When CdCu₉O₂₆Rb₂V₆ (space group No. 6) is calculated with r²SCAN+U (remark: without scattering by spins), the κ_L along a at 300 K (BTE, r2SCAN+U) is 1.29 W/m·K, the κ_lat,b (300 K, BTE, r²SCAN+U) is 1.18 W/m·K, the lattice thermal conductivity along the c axis at 300 K (BTE, r2SCAN+U) is 0.67 W/m·K, the lattice thermal conductivity along the most conductive direction at 300 K (BTE, r2SCAN+U) is 1.29 W/m·K and the κ_l,avg (300 K, isotopically pure, BTE, r²SCAN+U) is 1.05 W/m·K.